Computed values

At the r2SCAN+rVV10 level, a surface Si atom (bonded to 3 O, and to Cl of the adsorbate; 3.4 Å below the adsorbate-free surface's top heavy atom) beside reacted BCl3 (split into BCl2 (on O) and Cl (on Si)) on amorphous SiO2 with 4.1 F per nm² (coverage 0.69 per nm²) (remark: one small patch, and a learned potential made the glass; the surface is metastable, as it has a lower form; other products may be lower) shows a Si-O bond length (min) of 1.61 Å, a Si-O bond length (max) of 1.62 Å and a distance from surface Si to the bonded Cl atom of the adsorbate of 2.03 Å.